Computed values

Within PBEsol, RbSnH2 (C2, #5) is found to have a formation energy of -0.11 eV/atom.
Within TASK, BeCd3STe3 (P3m1, #156) is found to have a hole mass (harmonic mean over directions) of 0.365 m_e.
CdScInO4 (Imma, #74) was studied in r2SCAN, where its electron effective mass equals 0.29 m_e.
Within HISS, dimolybdenum nitride (R-3m, #166) (remark: without LO-TO splitting) is found to have a highest zone-center phonon of 687 cm-1.